{"formula": "amorphous-phase InGaZnO4", "case": "Zn atom (bonded to 5 O; 3.54 Å from the defect) at an O vacancy holding one H (charge +1; as H on metal; the missing O was bonded to 1 In, 2 Ga and 1 Zn; nearest metals Ga at 1.9 Å, Zn at 2.1 Å, In at 2.3 Å, Ga at 2.5 Å and Ga at 2.9 Å)", "xc": "DFT-r2SCAN", "remark": "such values missed their lab check; a learned potential made the glass", "electric quadrupole interaction constant C_Q(⁶⁷Zn) [MHz]": -16.8, "EFG asymmetry parameter η": 0.08}
{"formula": "W", "sg": "Im-3m", "case": "Ni migration by the vacancy mechanism, on W's site, paired with a vacancy of W", "xc": "DFT-r2SCAN", "nickel Bader net charge in the minimum-energy state [e]": -0.33, "magnetic moment of Ni in the lowest-energy state [Bohr magnetons]": 0.0, "relaxation volume Ω_rel of the lowest-energy state [Å³]": -9.2, "shortest Ni-W distance in the lowest-energy state [Å]": 2.72}
{"formula": "reaction SbHBr2(g) + e⁻ → SbHBr⁺(g) + Br(g) + 2e⁻", "xc": "CCSD(T)//ωB97X-D3(BJ)", "remark": "not checked against measurements", "thermochemical threshold at 0 K [eV]": 10.96}
{"formula": "cubic boron monoarsenide", "case": "substitutional chromium impurity at the boron site, charge state 0, 3 unpaired spins, defect concentration 1e20 cm⁻³", "xc": "PBEsol (partly with r²SCAN force constants) + T-matrix and Boltzmann transport", "remark": "the same calculation in r2SCAN missed its lab check; leaves out scattering by the defect's spin or reorientation; from a small supercell, whose images affect the defect strongly; rough, as an atom is too loosely held to be harmonic", "κL reduction at room temperature [%]": 95, "defect contribution to the thermal resistivity at room temperature [m K/kW]": 15}
{"formula": "amorphous In-Ga-Zn oxide (In:Ga:Zn = 5:1:6)", "case": "O atom (bonded to 1 Ga and 3 Zn; 2.72 Å from the defect) at an O vacancy (charge 0; the missing O was bonded to 2 In and 1 Ga; nearest metals Ga at 1.5 Å, In at 1.8 Å, Zn at 3.2 Å, In at 3.3 Å and Zn at 3.4 Å)", "xc": "DFT-r2SCAN", "remark": "not checked against measurements; a learned potential made the glass; includes a lasting rearrangement of the glass; with the core hole its sign may differ", "ΔEB(O 1s, initial state) with respect to the pristine-film O average [eV]": 0.08, "ΔEB(O 1s, initial state) with respect to the same site in the defect-free cell [eV]": -0.20}
{"formula": "Ga–As oxidation by Br2(aq) in GaAs modeled as the GaCl2(H2O)-AsH2 cluster", "case": "stepwise oxidative pathway, 1 M etchant, 3 added explicit waters", "xc": "ωB97M-V/C-PCM//B3LYP-D4", "remark": "this method missed its lab check; the change with temperature is unreliable; the metal has fewer neighbors than in many solids, so may react far more easily than its film; the metal may hold too few waters; ωB97M-V's barriers on metals are below measured ones", "lg(k/s⁻¹) per bond from Eyring theory at 80 °C and c(etchant) = 1 mol/L": -1.8}
{"formula": "wurtzite GaN(0001) capacitor with Ti(0001) electrodes under short-circuit boundary conditions", "case": "8 cation planes thick, hcp Ti strained to fit the film, single domain, at the interface that the polarization points away from", "xc": "r²SCAN+rVV10", "remark": "not checked against measurements; an electrode reconstructed; an interface reacted", "film–electrode spacing, measured from the outermost cations to the first electrode plane [Å]": 2.19, "rumpling of the electrode's first atomic plane [Å]": 0.57, "electrode Bader charge (half nearest the interface) [e/nm²]": 18.12, "⟨q_Bader⟩ of the film's outermost N atoms [e]": -1.78, "maximum N–cation rumpling at the film's termination (positive for N outward) [Å]": 3.55}
{"formula": "NiAl(110) slab, initially bare, with F surface coverage of 4.3 atoms per square nanometre", "case": "surface unit cell of 0.92 nm²", "xc": "rev-vdW-DF2//r²SCAN+rVV10", "remark": "a rebuilt layer, which a real surface needn't reach; r2SCAN+rVV10 missed its lab check on level shifts", "work function [eV]": 5.66, "ΔΦ relative to the unmodified surface [eV]": 0.77}